{"compound": "CdGa2GeN4", "space_group": "I-42m", "method": "r2SCAN+rVV10", "net magnetization [Bohr magnetons per atom]": 0.00}
{"compound": "CaTiCl₆", "space_group": "No. 148", "method": "r2SCAN+U+rVV10", "net magnetization [Bohr magnetons per atom]": 0.00}
{"compound": "(105)-oriented Sc₄HfN₅ surface", "space_group": "No. 71", "method": "r2SCAN meta-GGA", "E_vac − E_F [eV]": 2.32}
{"compound": "DyNiSn", "space_group": "Pnma", "method": "r2SCAN meta-GGA", "modulus of rigidity [GPa]": 46, "E-modulus [GPa]": 119}
{"compound": "Cs₂PtIr₂Te₆", "space_group": "No. 162", "method": "r2SCAN+rVV10", "ρ_calc [g/cm^3]": 7.33, "E_hull (compound itself excluded from the hull) [meV/atom]": 44, "cohesive energy [eV/atom]": 4.04}
{"compound": "Rb₃TbF₆", "space_group": "No. 139", "method": "DD-r2SCANH", "remark": "4f levels left out", "bandgap difference (lowest direct − fundamental, DD-r2SCANH) [eV]": 0.00}
{"compound": "Bi₄MgO₉", "space_group": "No. 13", "method": "HSE06 hybrid DFT", "ΔH_f [eV/atom]": -1.11}
{"compound": "LiVO₃", "space_group": "No. 161", "method": "r2SCANh", "ΔH_f [eV/atom]": -2.51}
{"compound": "FeVO₄", "space_group": "No. 12", "method": "r2SCAN+U", "ρ_calc [g/cm^3]": 4.05, "E_hull (compound itself excluded from the hull) [meV/atom]": 28, "observed": "FeVO4 (phase not stated): density = 3.65 g/cm³ (crystalline phase)"}
{"compound": "TiAuTl", "space_group": "No. 216", "system": "temperature: 600, bands: hse06, carriers: electrons, doping: 19", "method": "strained cells' levels (r2SCAN, without spin-orbit coupling)", "electron DP constant [eV]": 1.3}
{"compound": "YScSi₂O₄N₂", "space_group": "No. 15", "method": "r2SCAN meta-GGA", "ΔH_f [eV/atom]": -2.87}
{"compound": "YNbO2(SeO3)2", "space_group": "Cmce", "method": "HSE06 hybrid DFT", "calculated energy band gap [eV]": 3.83}